Simulation summary

Task: estimate the DFT (r2SCAN) result for KAlTi$_{2}$O$_{6}$ in C2/c, monoclinic.
Answer: cell volume per atom 14.8 Å³ per atom

Task: estimate the r²SCAN+rVV10 result for GdCBr in C2/m, monoclinic.
Answer: cell volume per atom 22.1 Å³ per atom

Q: What does DFT (r2SCAN) give for ZnGa$_{6}$Al in C2/m, monoclinic?
A: The cell volume per atom is 17.9 Å³ per atom.

Q: What does DFT (r2SCAN) give for RbK2CdF5 (rubidium potassium cadmium fluoride) in Immm?
A: The cell volume per atom is 18.9 Å³ per atom.

Task: estimate the DFT (r2SCAN) result for La$_{3}$Ir$_{2}$Pd$_{2}$Sn$_{4}$ in Immm, orthorhombic.
Answer: cell volume per atom 24.2 Å³ per atom

Task: estimate the r²SCAN+rVV10 result for ErY2In3Te6 in C2/m.
Answer: cell volume per atom 33.0 Å³ per atom

Task: estimate the DFT (r2SCAN) result for TiNb$_{4}$In in Cmmm, orthorhombic.
Answer: cell volume per atom 18.2 Å³ per atom

Task: estimate the r²SCAN+rVV10 result for MnAuInTe3 in Cmcm.
Answer: cell volume per atom 26.4 Å³ per atom